DFT results

| Crystal | Symmetry | Functional | Unscreened Drude plasma frequency ħω_p [eV] | Energy of the lowest-lying plasmon [eV] | Solar-weighted absorptance of an optically thick sample [%] | Luminous transmittance of a 10 nm thick film [%] | Hyperbolic window width [eV] | Average interband ε₂ between 800 and 2500 nm |
|---|---|---|---|---|---|---|---|---|
| ordered Hf0.25Ti0.75Fe | P4/mmm | r²SCAN | 3.19 | 10.26 | 45 | 12 | 0.00 | 20 |